{"compound": "LiCuO", "space_group": "Cmme, no. 67", "method": "HSE06", "calculated band gap [eV]": 2.47}